Simulation summary

Q: What does r2SCAN + transition-state theory give for V_O defect in amorphous Ga-Zn oxide, Ga/Zn = 5/1 (independent structural model 4 with 174 atoms) (remark: a learned potential made the glass; not checked against measurements; corrected for the glass's own relaxation)?
A: The log10 of the defect's diffusivity in cm²/s (at 100 °C, Fermi level at the conduction band minimum, with trapping at charge 0) is -31.5.

Q: What does r²SCAN give for a nitrogen–magnesium defect pair (N_P–Mg_In) in zinc blende InP (F-43m) (charge -1, C3v symmetry, local vibrational mode: the 4th highest of 4, 2-fold degenerate, in a phonon gap) (remark: its lab check passed, but had no case like this)?
A: The harmonic wavenumber is 209 cm-1 and the harmonic wavenumber (²⁶Mg in place of ²⁴Mg at the defect's Mg) is 205 cm-1.

Q: What does harmonic transition-state theory on optB88-vdW//rev-vdW-DF2 give for the step CH₃OH* → CH₃* + OH* on the (211) surface of iridium precovered with 1.6 (EtCp) per nm² (cell cross-section 1.82 nm^2) (remark: the same calculation in rev-vdW-DF2 missed its lab check on clean surfaces' barriers)?
A: The log10 of the forward rate constant in s⁻¹ (200 °C) is -0.8, the log10 of the forward rate constant in s⁻¹ (300 °C) is 1.5, the log10 of the forward rate constant in s⁻¹ (400 °C) is 3.2, the log10 of the backward rate constant in s⁻¹ (300 °C, per site at unit coverages) is -8.4 and the log10 of the reaction probability per collision from the gas (300 °C, if the layer doesn't block it) is -8.0.

Task: estimate the r2SCAN on HSE06 geometries result for a copper–silicon defect pair (Cuᵢ–Si_Hf) in monoclinic HfO₂ (charge +2, spin 1/2, about C1 symmetry, nucleus: Cu with 5 O at 1.91 to 2.24 Å, 1 Si at 2.52 Å and 1 Hf at 2.74 Å, part of the defect and with the most spin) (remark: transition-metal guests' couplings missed their lab check; much of the isotropic part may be the PAW potential's error; the orbital term is left out, and may be large).
Answer: isotropic ⁶³Cu hyperfine coupling a -293 MHz

Task: estimate the PBE0-D3(BJ)//ωB97X-D3(BJ) result for the gas-phase reaction between SiH(CH₃)₃ and SiCl₂ yielding the insertion product CH₃SiH(CH₃)SiCl₂CH₃ (remark: the same calculation in ωB97M-V missed its lab check on activation energies).
Answer: activation enthalpy at 298 K (from separated reactants, singlet path) 78.4 kJ/mol

Task: estimate the r²SCAN result for an O atom (bonded to 2 In and 1 Ga; 3.48 Å from the defect) at an O vacancy (charge 0; the missing O was bonded to 2 In and 1 Zn; nearest metals In at 1.9 Å, Zn at 2.3 Å, Zn at 2.6 Å, In at 2.7 Å and Zn at 3.2 Å) in amorphous In-Ga-Zn-O (In:Ga:Zn = 2:1:2) (remark: such values missed their lab check; a learned potential made the glass; it may ionize in a larger cell).
Answer: quadrupole coupling C_Q of ¹⁷O 5.09 MHz and field-gradient asymmetry η 0.38

Q: What does PBEsol ΔSCF on r2SCAN+rVV10 geometries give for a C atom (in C5HF6O2; bonded to H and 2 C) of reacted hexafluoroacetylacetone (enol) (split into C5HF6O2 (on Zn) and H (on O)) on hydroxylated wurtzite ZnO(10-10), with 3.0 terminal OH, 3.0 bridging OH and 3.0 H₂O per nm² of surface (adsorbate coverage of 0.75 per nm²) (remark: its lab check passed, but had no case like this; other products may be lower)?
A: The core-level C 1s binding energy (from the vacuum level of the adsorbate-free surface, calibrated to one measured line) is 289.51 eV.

Task: estimate the LAK with a full core hole on r2SCAN geometries result for an O atom (neighbours Ga at 2.00 Å (which has 5 O), In at 2.09 Å (5 O), In at 2.15 Å (5 O), In at 2.36 Å (6 O)) in amorphous In-Ga-Zn oxide (In:Ga:Zn = 10:1:1) (defect-free, quenched sample 6, 1 eV broadening, energy scale calibrated to ZnO's measured peak) (remark: such values missed their lab check; a learned potential made the glass).
Answer: onset of the O K-edge absorption (where the cross-section reaches 0.25 Mb) 531.43 eV, centroid of the O K-edge absorption (over 528 to 548 eV) 538.49 eV, peak energy of the O K-edge absorption (1st of 2 peaks) 533.6 eV and peak energy of the O K-edge absorption (2nd of 2 peaks) 538.7 eV

Task: estimate the ωB97M-V/C-PCM//B3LYP-D4 result for the aqueous cleavage of the Si-N bond of SiF3-NHSiH3 (a cluster model of silicon nitride) by OH⁻ (1 further explicit water, etchant at 1 mol/L, associative path) (remark: this method missed its lab check; the change with temperature is unreliable; with so few waters the barrier may be far off; ωB97M-V's Si-N barriers are far below those from measured etch rates).
Answer: log10 of the Eyring rate per bond in s⁻¹ (80 °C, 1 mol/L of etchant) 0.9

Q: What does r²SCAN give for a Si DB backed by three C atoms near the 4H-SiC(0001)/Al₂O₃ interface (0.9 Å into the 4H-SiC from interface 1, the Si face, (0001), of 4H-SiC against Al2O3, total charge 0, reaction: Si-H + H′2 → Si-H′ + HH′) (remark: one path at one site in one model; the same calculation in HSE06 missed its lab check)?
A: The energy of the initial state relative to the neutral passivated site alone and H2 in the gas is 1.17 eV, the energy of the transition state relative to the neutral passivated site alone and H2 in the gas is 3.01 eV and the energy of the final state relative to the neutral passivated site alone and H2 in the gas is 1.18 eV.

Task: estimate the ωB97X-D3(BJ) result for the post-reaction adduct of the vapor-phase protonolysis ReF₆ + CH₃CH(CH₃)OH → Re(CH₃CH(CH₃)O)F₅ + HF (spin doublet).
Answer: Re-F distance (bond that the reaction breaks) 3.80 Å, Re-F Mayer bond order (bond that the reaction breaks) 0.03, H-O distance (bond that the reaction breaks) 2.85 Å, H-O Mayer bond order (bond that the reaction breaks) 0.00, Re-O distance (bond that the reaction forms) 1.75 Å and Re-O Mayer bond order (bond that the reaction forms) 1.49

Q: What does HSE06 give for an oxygen–gallium defect pair (O_C–Ga_Si) in 4H-SiC (lowest-energy configuration for each charge state) (remark: it may have changed its form; not checked against measurements)?
A: The change in formation energy at -2% biaxial strain in the (001) plane (charge 0) is 162 meV.

Q: What does HISS give for a vacancy–zinc defect pair (V_As–Zn_Ga) in zinc blende GaAs (M_tot = 0 μ_B at q = +2, M_tot = 1 μ_B at q = +1) (remark: one charge is never the lowest (negative U); such values missed their lab check)?
A: The relaxation energy (charge +2, from the geometry of charge +1) is 0.62 eV, the Huang Rhys factor (charge +2, from the geometry of charge +1) is 45, the effective phonon energy (charge +2, along the +2/+1 configuration coordinate) is 14 meV, the relaxation energy (charge +1, from the geometry of charge +2) is 0.37 eV, the Huang Rhys factor (charge +1, from the geometry of charge +2) is 28 and the effective phonon energy (charge +1, along the +2/+1 configuration coordinate) is 13 meV.

Q: What does HISS give for an As vacancy near the interface of pseudomorphic Al0.25Ga0.75As on GaAs(001) (6.4 Å into the GaAs from interface 1, at a site bonded to 4 Ga) (remark: one site in one model; a metastable level in HSE06; the same calculation in HSE06 missed its lab check)?
A: The transition level above valence band of GaAs (+3/+2) is 0.27 eV, the transition level above valence band of GaAs (+2/+1) is 0.07 eV, the transition level above valence band of GaAs (+1/0) is 1.01 eV and the transition level above valence band of GaAs (0/-1) is 0.92 eV.

Task: estimate the ωB97X-D3(BJ) result for the gas-phase abstraction pathway from Nb(CH₃O)₅ + O to Nb(CH₃O)₄(HCHO) + OH.
Answer: Hirshfeld charge on the Nb in the first product 1.00 e, O-H distance (new bond in the second product) 0.98 Å, O-H Mayer bond order (new bond in the second product) 0.99 and Hirshfeld charge on the O in the second product -0.17 e

Task: estimate the RPBE-D3//r2SCAN+rVV10 result for SiH₂Cl₂/zb-ZnS(110) (clean) (molecular adsorbate, areal density 0.82 nm⁻²) (remark: the same calculation in r2SCAN+rVV10 missed its lab check).
Answer: adsorption energy (negative if bound) -0.44 eV

Task: estimate the rev-vdW-DF2 result for the reaction Ru(EtCp)(dmpd)* → Ru(CH3C(CH2)CHC(CH2)CH2)(EtCp)* + H* on Ru(10-15) precovered with 1.2 dmpd per nm² (1.69 nm² cell, dmpd: 2,4-dimethylpentadienyl) (remark: this method missed its lab check on clean surfaces' barriers).
Answer: activation barrier from the adsorbed reactant 0.64 eV and energy of the transition state relative to the gas-phase reactant -1.53 eV

Q: What does r2SCAN+rVV10 with HSE06 band edges give for Na on Al's site in Al4Sb3As (P-43m) (an ordered alloy) (remark: a further charge may be stable)?
A: The highest stable charge is 0.00 e and the lowest stable charge is -2 e.

Task: estimate the transition-state theory with Eckart tunneling on PBE0-D3(BJ)//ωB97X-D3(BJ) result for the ligand redistribution Sn(C₂H₅)(CH₃)₃(g) + Zn(C₂H₅)₂(g) → Sn(C₂H₅)₂(CH₃)₂(g) + Zn(C₂H₅)(CH₃)(g) (remark: not checked against measurements).
Answer: log10 of the rate constant in cm³ molecule⁻¹ s⁻¹ (100 °C, high-pressure limit) -34.6, log10 of the rate constant in cm³ molecule⁻¹ s⁻¹ (200 °C, high-pressure limit) -30.8, log10 of the rate constant in cm³ molecule⁻¹ s⁻¹ (300 °C, high-pressure limit) -28.2 and log10 of the rate constant in cm³ molecule⁻¹ s⁻¹ (400 °C, high-pressure limit) -26.4

Q: What does HSE06 give for a gold-on-zirconium substitution (Au_Zr) in baddeleyite (ZrO₂) (M_tot = 0 μ_B at q = +1, M_tot = 1 μ_B at q = 0) (remark: one charge is never the lowest (negative U))?
A: The mass-weighted displacement ΔQ between the charge states (+1/0) is 3.85 amu^½ Å and the largest displacement of an atom between the charge states (+1/0) is 0.65 Å.

Q: What does r2SCAN with a full core hole give for an O atom (neighbours In at 2.04 Å (which has 6 O), In at 2.07 Å (5 O), In at 2.12 Å (6 O); 2.58 Å from the defect) at an O vacancy (charge 0; the missing O was bonded to 3 In and 1 Ga; nearest metals Ga at 1.6 Å, In at 2.0 Å, In at 2.6 Å, In at 2.6 Å and In at 3.6 Å) in amorphous In-Ga-Zn-O (In:Ga:Zn = 3:2:1) (broadened by 1 eV, energy scale aligned to the experimental peak of ZnO) (remark: not checked against measurements; a learned potential made the glass)?
A: The peak cross-section of the O K-edge absorption (1st of 2 peaks) is 1.02 Mb and the peak cross-section of the O K-edge absorption (2nd of 2 peaks) is 0.88 Mb.

Task: estimate the PBEsol on HSE06 geometries result for a lithium–fluorine defect pair (Li_Ga–F_O) in beta-Ga₂O₃ (charge +2, spin 3/2, on the Ga site with 4 O at a mean 1.84 Å and the O site with 4 Ga at a mean 2.01 Å, about Cs symmetry, nucleus: Ga with 6 O at 1.93 to 2.06 Å, 4.4 Å from the atom with the most spin, mean of 2 alike) (remark: the ground state is unsure; the isotropic part lacks core polarization).
Answer: isotropic ⁶⁹Ga hyperfine coupling a -19.2 MHz and axial ⁶⁹Ga hyperfine coupling b (A∥ = a + 2b) -0.20 MHz

Task: estimate the PBEsol + non-self-consistent spin-orbit coupling on rescaled r2SCAN geometries result for a free-standing 0.9 nm thick (0001) film of Pd2Si (P-62m) (5 atomic layers, both faces Pd/Si-terminated and cut 1.75 Å above the next Pd/Si layer, 300 K, current along [1-100]) (remark: not checked against measurements).
Answer: ballistic conductance per width (Fermi level shifted by +0.2 eV) 4.84 G₀/nm

Task: estimate the r2SCAN ΔSCF on r2SCAN+rVV10 geometries result for an N atom (in C5H16NSi, which has no bond to the surface; bonded to H, 2 C and Si; donating an H bond to O) of reacted SiMe3(NMe2) (turned into C5H16NSi (with H from the slab, with no bond to the surface)) on GaN(0001) with OH (θ = 3/4) and H₂O (θ = 1/4) coadsorbed on separate top-layer Ga atoms (adsorbate coverage of 0.95 per nm²) (remark: its lab check passed, but had no case like this; the slab has an unscreened polarization field; the surface is metastable, as it has a lower form; other products may be lower).
Answer: final-state (screening) part of the N 1s shift (relative to the substrate's own line) 1.70 eV